DFT results

Formula	Symmetry	Case	Method	Electron affinity [eV]	experiment
In3GaN3As (11-20) surface	P3m1, trigonal	t_film = 7.1 Å	HSE06	4.39	-
InGaAlAs3	P3m1	(11-20) surface, 8.2 Å film	revPBE	3.68	-
GaAlP2	Pmc21	(110) surface, 10.0 Å film	HSE06@PBE	3.61	-
In2GaAs3	-	(11-20) film, slab thickness ca. 11 Å, Miller indices {110} referred to the underlying cubic lattice	optB86b-vdW	4.42	-
GaAs (110) surface	-	t_film = 18.1 Å	HSE06@PBE	3.80	electron affinity 4.07 eV (single crystal, (110) face, photoelectric threshold minus gap)
YScAlN3 (11-20) surface	P3m1, trigonal	t_film = 9.5 Å	PBE	1.98	-
rutile TiO2 (001) surface	-	t_film = 4.5 Å	PBEsol	4.11	TiO2 (rutile, P42/mnm): electron affinity 4 eV
Ga2AlNP2 (100) surface	Imm2, orthorhombic	t_film = 5.5 Å	PBE0@PBE	4.15	-
γ-TaNO (100) surface	-	t_film = 6.2 Å	PBEsol	5.06	-
ordered AlP0.5As0.5 (11-20) surface	P3m1, trigonal	t_film = 9.8 Å	PBE+D4	3.92	-
Ge2Sb2Te5 (010) surface	Cm, monoclinic	t_film = 12.2 Å	r²SCAN+rVV10	4.12	-
SrLaI4	C2/c	(001) surface, 12.4 Å film	PBEsol	2.30	-